DFT results

1. Mn2Hg2STe3 [R3m, no. 160]: HSE06 hybrid DFT (remark: not the ground state) magnetic moment per atom 1.25 Bohr magnetons per atom
2. BaFe2Si [P6_3/mmc, no. 194]: HSE06 hybrid DFT (remark: doubtful: the cell isn't fully relaxed) magnetic moment per atom 1.38 Bohr magnetons per atom
3. Mn4CdGaC2 [P-6m2, no. 187], on the lattice of Mn4ZnGaC2: BEEF-vdW magnetic moment per atom 0.98 Bohr magnetons per atom
4. CuFeBi [P4/nmm, no. 129], +1.6% uniaxial strain along [001], other dimensions held: HSE06 hybrid DFT magnetic moment per atom 0.93 Bohr magnetons per atom
5. NpGa3 [P4/mmm, no. 123]: GGA-PBEsol (remark: not the ground state) magnetic moment per atom 0.00 Bohr magnetons per atom
6. Pt2Re2Se5Te3 [P3m1, no. 156]: r2SCAN+D3(BJ) (remark: doubtful) magnetic moment per atom 0.12 Bohr magnetons per atom
7. ZrMnIr [Imma, no. 74], -0.75% biaxial strain in the (001) plane: r2SCAN meta-GGA magnetic moment per atom 0.00 Bohr magnetons per atom
8. CrCu3 [I4/mmm, no. 139]: PBEsol+SOC magnetic moment per atom 0.00 Bohr magnetons per atom